Calculated properties

crystal; space group; case; method; remark; result
(2×2) phase of fcc-site O on Ir(111) at 1/4 ML coverage; -; "Cl atom (in Cl3MoO; bonded to Mo; one of 2 alike) of reacted MoOCl4 (split into Cl3MoO (on Ir and O) and Cl (on Ir)), coverage 0.98 per nm²"; PBEsol ΔSCF on r2SCAN+rVV10 geometries; "its lab check passed, but had no case like this; other products may be lower"; BE(Cl 2p3/2) relative to the Fermi edge with single-line experimental calibration 197.92 eV
2D heterojunction of monolayer PtSe₂ and polar α-In₂Se₃-structured monolayer Al₂Se₃; -; 1×1 on 1×1 cells, the polar layer strained to fit, as the polar layer's dipole switches from away from PtSe2 to toward it; optB86b-vdW; "not checked against measurements; sensitive to the choice of valence shells"; change in total energy per unit area 0.77 meV/Å^2
zircon (ZrSiO₄); -; W_{Si} center; r2SCAN with HSE06 band edges; "a further charge may be stable; the carriers may be the host's own; a charge may not be stable"; q_min (lowest stable charge state) -4 e
a-Ga-Zn-O (cation ratio Ga:Zn = 1:5); -; "H atom (of a hydroxyl; nearest O at 0.967 and 2.77 Å; its O has Zn at 1.95 Å (which has 4 O), Zn at 2.03 Å (4 O)) at interstitial H (charge -1; as a hydroxyl; nearest metals Zn at 2.5 Å, Zn at 2.5 Å, Zn at 3.3 Å, Zn at 3.4 Å and Zn at 3.6 Å)"; LAK on r2SCAN geometries; "such values missed their lab check, which had only other elements; a learned potential made the glass; it may ionize in a larger cell; metals trap two of the electrons, and in HSE06 such forms are almost never as stable as charge +1"; "²H C_Q 0.302 MHz; EFG asymmetry parameter η 0.07"
H-covered AlN(0001̄); -; "reaction SiH2Cl2(g) + H* → SiH2Cl* + HCl(g) (exchange with a surface group; the molecule's Cl atom bonds to the surface group's H atom, and the rest of the molecule stays on the surface) at a surface N atom, H on three top atoms in four, 1.00 nm² cell"; r2SCAN+rVV10; -; "TS bond length of the new Cl-H bond 1.65 Å; saddle-point distance R(Si···Cl) of the bond broken in the reaction 2.84 Å; saddle-point distance R(N···H) of the bond broken in the reaction 1.32 Å; TS imaginary frequency (lower bound) 979 1/cm"
aqueous equilibrium [Cd(C6H6O7)(H2O)3] + 2 H2O ⇌ [Cd(C6H5O7)(H2O)5]⁻ + H⁺; -; ligand, in any protonation state: citrate; PBE0-D3(BJ)/SMD//B3LYP-D4 with no outer waters and a literature proton hydration energy; "the same calculation in ωB97M-V/SMD missed its lab check; the method's mean absolute error on like measurements is 4.1 log units"; pKa (25 °C) 9.3
the reaction ZrCpCl3* + Al* → ZrCpCl2* + AlCl* on Al-terminated D023-ZrAl3(110); -; -; rev-vdW-DF2; -; "length of the breaking Zr-Cl bond in the transition state 3.39 Å; transition-state Cl–Al distance for the bond being formed 2.74 Å; ν_imag of the transition state (magnitude, slab frozen) 91 1/cm; q_Bader(ads) at the TS -0.98 e; zero-point energy correction to the forward activation energy -0.02 eV"
MoO₂Br₂* → MoO₂Br* + Br* on Mo(321) precovered with 7.2 CO/nm²; -; 1.11 nm² cell; rev-vdW-DF2; "this method missed its lab check on clean surfaces' barriers; the saddle has no imaginary mode on a rigid slab; the layer rearranges into a higher form than its reference, and a lower one may exist"; TS energy vs. gas-phase reactant -4.00 eV
diamond-cubic Ge; -; In_{Ge}–Liᵢ, at the measured lattice, charge 0, atom: In with 4 Ge at 2.51 to 2.60 Å and 1 Li at 2.59 Å, part of the defect; HSE06 ΔSCF on r2SCAN geometries; "such values missed their lab check, which had only other elements; one k-point can split like atoms by about 0.3 eV"; In 3d BE shift referenced to the indium-on-germanium defect with charge -1 0.44 eV
outward diffusion of F at the Si-terminated TaSi2(10-12) surface; -; the most weakly bound atom of an adsorbed layer of 9.8 F atoms/nm² (10 per cell), with the others left on the surface, from its most stable site 2.15 to 4.3 Å deep to that up to 2.15 Å deep; rev-vdW-DF2; "not checked against measurements; the layer reconstructs the surface, and other reconstructions may be lower; metastable, as a structure with a displaced host atom lies lower; the saddle leads to a state with a displaced host atom; not the effective barrier, as the route passes a lower minimum that would trap the atom"; ETS − EIS without zero-point energy 0.80 eV
monoclinic HfO₂; P2₁/c; Ba_{Hf}–Ta_{Hf}, net spin 1 μB at charge +2 and 0 μB at charge +1; DFT-r2SCAN; "one charge would lose its carrier to a band; the host itself traps this carrier about as well; this method missed its lab check"; "(1+/2+) level relative to the valence band maximum -0.08 eV; (1+/2+) level's depth below the conduction band minimum 4.66 eV"
amorphous Ga-Zn oxide (Ga:Zn = 1:1); -; O atom (neighbours Ga at 1.84 Å (which has 4 O), Ga at 1.86 Å (4 O), Zn at 1.95 Å (4 O)), defect-free, quenched sample 8, rearranged to a lower form, 1 eV broadening, energy scale calibrated to ZnO's measured peak; LAK with a full core hole on r2SCAN geometries; "such values missed their lab check; a learned potential made the glass"; "photon energy at which the O K-edge absorption cross section first reaches 0.25 Mb 532.67 eV; O K-edge XAS intensity-weighted average energy (IWAE, 528–548 eV) 538.63 eV; energy of the 1st of 3 peaks in the oxygen K-edge X-ray absorption spectrum 535.3 eV; E_peak (O K-edge XAS, 2nd of 3 peaks) 537.7 eV; energy of the 3rd of 3 peaks in the O K-edge XAS spectrum 546.7 eV"
interstitial H in amorphous In-Ti oxide (In:Ti = 5:1); -; -; DFT-r2SCAN; "a learned potential made the glass; not checked against measurements; the RPA puts such levels lower in energy; single trapped electrons weren't searched, and may be lower in hybrids"; standard deviation of ε(+1/-1) across sites (hydride only for q = -1) 0.16 eV
second transition state in the aqueous cleavage of the Si-Ge bond of Si(OH)3-GeH3 (a cluster model of SiGe) by F⁻ with NH4⁺; -; "3 further explicit waters, etchant at 1 mol/L, its parts already together, associative path; at this point: Si-Ge breaks"; B3LYP-D4/C-PCM; -; "Si–Ge distance to the leaving group 2.977 Å; absolute value of the imaginary frequency 110 1/cm"
clean Al(111); -; band of the symmetric N-C stretch of CH3 bonded to N (one mode per cell) at the reacting site after the step SiMe3* → SiMe2* + Me* (earlier: SiMe3(NMe2) dissociates at its bond to NMe2), 1.1 nm² cell; rev-vdW-DF2; the product may have lower forms; mean bond length ⟨r⟩ of the stretching bonds 1.482 Å
low-cristobalite SiO₂(101) (single-silanol coverage: 4.9 nm⁻²); -; band of the O-H stretch of hydrogen-bonded OH bonded to Si (one mode per cell) at the reacting site after the step O-H* + Ir(EtCp)(cod) → O-Ir(cod)* + EtCpH (cod = 1,5-cyclooctadiene), 1.6 nm² cell; DFT-PBEsol; "not checked against measurements; another conformer than in r2SCAN+rVV10; the product may have lower forms; rough, from few k-points"; absolute IR intensity A per cell (E ∥ surface, both directions summed) 1400 km/mol
bare Ti(0001); -; reaction NH3 → NH2* + H* (dissociative adsorption), 1.19 nm² cell; r2SCAN+rVV10; "this method missed its lab check on barriers; r2SCAN+rVV10's magnetism here may be an artefact"; "activation barrier from the adsorbed state 0.47 eV; energy of the transition state above the separated reactants -0.53 eV; barrier for the reverse reaction 2.02 eV"
bare rutile SnO2(110); -; ordered monolayer of the alcohol C10H5F17O (R-OH → RO* + H*, R = 1H,1H,2H,2H-perfluorodecyl, H* on a surface anion), 3.11 molecules per nm², 2 per cell; rev-vdW-DF2; "this kind of calculation missed its lab check; sensitive to the slab's thickness; such changes were mostly too negative"; vacuum level shift ΔE_vac on coating, excluding band bending 0.08 eV
clean Cu(111); -; "N atom (in NH; bonded to H, and to 3 Cu of the surface) of the adsorbed product of the step NH2* → NH* + H* (earlier: NH2 is adsorbed alone), coverage 1.14 per nm²"; RPBE ΔSCF on r2SCAN+rVV10 geometries; the product may have lower forms; BE(N 1s) relative to the Fermi edge with single-line experimental calibration 396.45 eV
Mg-substituted 4H-SiC (P63mc, dopant concentration 7.6×10²⁰ cm⁻³, 1.56% of Si positions); -; periodic array of neutral dopants, site beside 4 C (quasi-cubic), at the undoped r2SCAN lattice, site symmetry 3m, no spin-orbit coupling; TASK on r2SCAN geometries; "not checked against measurements; another form is close in energy, and other methods may prefer it"; "vVB/vVB,0 after unfolding, at the one-hole-per-dopant energy 0.89; percentage of spectral weight left in the unfolded valence band at the level reached if each dopant contributed one hole 71 %; Mg-projected weight of the valence band at the energy reached by one hole per dopant 0.8 %; undoped-host share of the valence band on the replaced atom at the Fermi level for one hole per dopant 0.4 %"
ZrN; Fm3̄m; S interstitial migration, at rest S takes a site of N and pushes that atom out, at the highest saddle for diffusion in three dimensions, S next to 4 N and 4 Zr, host N displaced off the lattice sites; DFT-r2SCAN; -; "shortest S-N interatomic distance 2.24 Å; shortest S-Zr interatomic distance 2.27 Å; off-centre distance of sulfur from the closest ideal nitrogen site (vacated) 1.34 Å; site-to-site distance d for the S jump 1.71 Å"
the reaction CH3C(C)NH2* → CH2C(C)NH2* + H* on Co/Si-terminated CoSi2(110); -; -; RPBE//rev-vdW-DF2; the barrier may be too low, as DFT didn't follow the whole path; ETS − EIS, with the adsorbed reactant as initial state 1.40 eV
gaseous GeHCl2; -; name: dichlorogermyl radical; binary-encounter-Bethe (BEB) theory on G0W0 levels//ωB97X-D3(BJ); not checked against measurements; "total electron-impact ionization cross section at 10 eV 0.0511 Å²; total electron-impact ionization cross section at 12 eV 0.268 Å²; total electron-impact ionization cross section at 15 eV 1.77 Å²; total electron-impact ionization cross section at 20 eV 4.53 Å²; total electron-impact ionization cross section at 30 eV 8.05 Å²; total electron-impact ionization cross section at 50 eV 10.5 Å²"
aqueous [La(SO4)(OH)(H2O)6]; -; "distorted dodecahedral, singlet, ligand bound by 1 sulfuryl O; ligand, in any protonation state: sulfate"; ωB97M-V/SMD//B3LYP-D4 with no outer waters; -; "E_HOMO -9.886 eV; energy of the lowest unoccupied molecular orbital (which may be diffuse) 0.395 eV; implicit solvation energy -411.6 kJ mol⁻¹; net dipole moment 26.92 D"